DFT results

Task: estimate the MACE-MPA-0 (machine-learned potential) result for RuRh$_{2}$Zn (P4/mmm, #123).
Answer: bulk modulus B$_{0}$ 219 GPa

Task: estimate the LDA result for Ag$_{2}$CaPbBr$_{6}$ (R3, #146) (remark: doubtful).
Answer: m$_{h}$* (harmonic average over directions) 1.189 m_0

Q: What does r2SCAN give for In4PAs2Sb (I-4)?
A: The cell volume per atom is 29.3 Å³ per atom.

Q: What does PBEsol give for ordered Cd$_{0.5}$Zn$_{0.5}$Te (Pmn2$_{1}$, #31)?
A: The cell volume per atom is 30.9 Å³ per atom.

Task: estimate the PBEsol result for BeCdSeTe (Cc, #9).
Answer: average electronic part of the relative permittivity 7.794 and static refractive index n(0) averaged over directions 2.792

Q: What does HSE06+D3(BJ) give for ordered AuSeBr$_{0.75}$Cl$_{0.25}$ (P1, #1)?
A: The electron band mass is 0.30 m_0.

Q: What does r2SCAN give for BaNiS3 (P63/mmc)?
A: The cell volume per atom is 21.7 Å³ per atom.

Task: estimate the PET-OMAD-S (machine-learned potential) result for ordered Mg$_{0.5}$Cd$_{0.5}$S$_{0.5}$Se$_{0.5}$ (P3m1, #156) ((0001) biaxial strain, ε = -0.5%).
Answer: cell volume per atom 25.2 Å³ per atom